Calculated properties

Q: What does DFT (r2SCAN) give for potassium lead vanadium oxide (KPbVO4) in Pnma, no. 62?
A: The electron DOS effective mass is 8.4 m_0, the effective density of states at the conduction band edge at 300 K is 6.1e+20 cm^-3, the energy distance from the lowest conduction band to the next is 0.00 eV, the mh* is 1.8 m_0, the density of states effective mass of holes is 4.9 m_0 and the effective density of states in the valence band at 300 K is 2.7e+20 cm^-3.

Task: estimate the DFT (r2SCAN) result for ScZr9O20 in P1.
Answer: ρ 5.81 g/cm3